niobium and nitrogen co-doped monoclinic HfO₂ (P21/c) with cation-site and anion-site dopant fractions of 3.12% and 1.56% respectively, zero pressure, one Hf₃₁NbO₆₃N SQS | r2SCAN+rVV10 | crystal density: 10.085 g/cc | effective polar phonon frequency: 347 cm^-1
solid Sr(C9H10BN6)2 (C9H10BN6 has SMILES c1cnn([BH-](n2cccn2)n2cccn2)c1), 4 formula units per primitive cell of the P21/c molecular crystal | rev-vdW-DF2 | calculated density: 1.469 g/cc | unit cell dimension along the unique axis: 14.855 Å